Calculated properties

1. interstitial Zn near the interface of amorphous SiO2 on amorphous InGaZnO4 (model 2), 0.7 Å into the amorphous SiO2 from interface 1, bonded to 4 O at charge +2, bonded to 4 O at charge 0: TASK (remark: one site in one model; one charge is only metastable; includes a wider rearrangement of the stack; the same calculation in HSE06 missed its lab check) (+2/+1) charge transition level above the VBM of amorphous InGaZnO<sub>4</sub> 2.49 eV
2. C on O's site with added H near the interface of amorphous HfO2 on amorphous InGaZnO4, 1.0 Å into the amorphous InGaZnO4 from interface 2: HISS (remark: one site in one model; the glass itself may hold the carrier; the passivant doesn't stay bonded at the defect; includes a wider rearrangement of the stack; an unsure charge correction; the same calculation in HSE06 missed its lab check) (+7/+5) charge transition level above the VBM of amorphous InGaZnO<sub>4</sub> 2.88 eV
3. defect complex of C_O and H near the interface of amorphous Al<sub>2</sub>O<sub>3</sub> on amorphous InGaZnO<sub>4</sub>, 1.2 Å deep in a-InGaZnO<sub>4</sub>, measured from interface 1: HISS (remark: one site in one model; a metastable level in HSE06; the glass itself may hold the carrier; its depth differs with its charge; the same calculation in HSE06 missed its lab check) (0/-1) charge transition level above the VBM of amorphous InGaZnO<sub>4</sub> 3.45 eV